First-principles data

amorphous Zr2Al2O7, reaction Zr-O + NH3 → Zr-NH2 + H-O of one molecule with one Zr-O bond, at one 2.17 Å bond picked as typical, with the attacked Zr bonded to 7 O, and the leaving O to 1 Al and 2 Zr at angles of 97° and 107° to the bond
functional: PBE0-D3(BJ) on r²SCAN+rVV10 geometries
remark: barely checked against measurements; a learned potential made the glass; other bonds change too; probably about 0.2 eV too low, to judge by coupled cluster on molecules; the search is unsure in glasses with a metal; the attacked bond doesn't fully break
E(TS) − E(free molecule) − E(empty glass): 3.35 eV

a-SiC:H with 42 at.% H (modeled as Si40C44H60), reaction Si-Si + CH3OH → Si-OCH3 + H-Si of one molecule with one Si-Si bond, lowest found in a search over such bonds
functional: rev-vdW-DF2 on r²SCAN+rVV10 geometries
remark: barely checked against measurements; the glass is a bond-switching model; probably about 0.2 eV too low, to judge by coupled cluster on molecules
E(TS) − E(free molecule) − E(empty glass): 1.22 eV